Simulation summary

## IrCoPbO6 (P312), neutral Cu interstitial, 27-atom cell
HSE06 results
spin polarisation near the Fermi level: -27.48 %
net spin moment of the cell: 5.318 μB
largest spin moment on one atom: 0.825 μB

## ScCo (Pm-3m), Al substituting for Co, 1 in 16
TM results
remark: doubtful: the moment doesn't fit the electron count, so bands are partly filled on this k-mesh
net spin moment of the cell: 6.658 μB
largest spin moment on one atom: 0.918 μB